First-principles data

PBEsol predicts that a neutral O interstitial in Ni5O8 (R-3m) (26-atom cell) (remark: doubtful: the cells may be in different spin or electronic states, so their differences needn't come from the stated change) has a density of states within about 0.4 eV of the Fermi level of 0.427 states/eV per atom, a spin polarisation near the Fermi level of 8.38 % and a largest spin moment on one atom of 1.398 μB.
PBEsol predicts that a neutral vacant copper site (next to 8 Cu, 2 Pd and 2 Pt) in Cu6PdPt (P4/mmm) (32 atoms per supercell) has a density of states within about 0.4 eV of the Fermi level of 0.455 states/eV per atom.
HSE03 predicts that dinickel boride (Pnma) has a density of states within about 0.4 eV of the Fermi level of 0.410 states/eV per atom.
r²SCAN gives a neutral vacant germanium site (site 1 of 4) in Ir4Ba3Ge16 (Fmmm) (46 atoms per supercell) a density of states within about 0.4 eV of the Fermi level of 0.388 states/eV per atom.